Computed values

* Ta2NbTi3C3 (#156), using the Ta2NbMo3C3 cell parameters: DFT-r2SCAN mean nearest-neighbour (NN) spacing 2.145 angstrom, mean distance d_avg of the 3 nearest atoms from the Ti site 2.132 angstrom
* Cu2CdSnSeTe3 (#8), uniaxial ε_[010] = +3%, ε⊥ = 0: DFT-r2SCAN mean nearest-neighbour (NN) spacing 2.574 angstrom, distance from selenium to the closest atom in its first coordination shell 2.473 angstrom, first-shell Se bond distance (max.) 2.709 angstrom
* MgLu3O (#47), using the MgSc3O cell parameters: DFT-r2SCAN mean nearest-neighbour (NN) spacing 2.428 angstrom, mean distance d_avg of the 2 nearest atoms from the Lu site 2.270 angstrom
* BeZn3Te4 (#160), [1-100]–[0001] shear strain: +6.75%: DFT-r2SCAN mean nearest-neighbour (NN) spacing 2.556 angstrom, distance from tellurium to the closest atom in its first coordination shell 2.446 angstrom, first-shell Te bond distance (max.) 2.647 angstrom
* Mg3HgTe4 (#215), uniaxial ε_[001] = +3%, ε⊥ = 0: DFT-HSE06 mean nearest-neighbour (NN) spacing 2.831 angstrom, distance from tellurium to the closest atom in its first coordination shell 2.825 angstrom, first-shell Te bond distance (max.) 2.873 angstrom
* ScZrNi4Ga2 (#187), using the LaZrNi4Ga2 cell parameters: DFT-r2SCAN mean nearest-neighbour (NN) spacing 2.557 angstrom, mean distance d_avg of the 8 nearest atoms from the Sc site 2.892 angstrom
* NaAg3HfS4 (#215), [001]–[110] shear strain: +2.25%: DFT-r2SCAN mean nearest-neighbour (NN) spacing 2.519 angstrom, distance from sulfur to the closest atom in its first coordination shell 2.415 angstrom, first-shell S bond distance (max.) 2.882 angstrom
* Pd3Zn (#221), +1.5% biaxial (001) strain at constant perpendicular cell length: DFT-r2SCAN mean nearest-neighbour (NN) spacing 2.758 angstrom, distance from zinc to the closest atom in its first coordination shell 2.758 angstrom, first-shell Zn bond distance (max.) 2.779 angstrom